First-principles data

amorphous InGaZnO4 generated with a cooling rate of 3 K/ps, In atom (bonded to 5 O; 3.08 Å from the defect) at an O vacancy (charge +2; the missing O was bonded to 1 In, 2 Ga and 1 Zn; nearest metals In at 2.2 Å, Zn at 2.4 Å, Ga at 2.5 Å, Ga at 2.8 Å and In at 3.1 Å) | LAK on r2SCAN geometries (remark: such values missed their lab check, which had only other elements; a learned potential made the glass) | quadrupole coupling C_Q of ¹¹⁵In -172 MHz
Si(100)-(2×1) with coadsorbed NH2 and H (one pair per dimer, all NH2 along one edge of the dimer row), band of the rock of NH2 bonded to Si (4 modes per cell) at the reacting site before the step N-H* + MoO2Cl2 → N-MoO2Cl* + HCl, cell area 1.2 nm² | PBEsol | harmonic wavenumber (intensity-weighted mean) 834 cm-1